Calculated properties

Calculations on Pt2Sc2O7 (platinum scandium oxide) [Fd-3m] with DFT (r2SCAN) yield a magnetic moment of 0.00 μB per atom. Calculations on Li2RbPTe4 [I-42m] with r²SCAN+rVV10 yield a magnetic moment of 0.00 μB per atom.